Calculated properties

Task: estimate the TASK result for an O vacancy near the interface of orthorhombic HfO2(100) on amorphous SiO2 (0.4 Å into the orthorhombic HfO2 from interface 2, at a site bonded to 2 Hf) (remark: one site in one model; a metastable level in HSE06; the same calculation in HSE06 missed its lab check).
Answer: transition level above valence band of orthorhombic HfO2 (+2/+1) 4.25 eV, transition level above valence band of orthorhombic HfO2 (+1/0) 4.12 eV, transition level above valence band of orthorhombic HfO2 (0/-1) 5.10 eV and transition level above valence band of orthorhombic HfO2 (-1/-2) 4.83 eV